Computed values

Q: What does optB88-vdW give for GaCr$_{2}$C in P6$_{3}$/mmc?
A: The elastic constant C$_{33}$ is 304 GPa, the elastic constant C$_{44}$ is 121 GPa and the elastic constant C$_{66}$ is 111 GPa.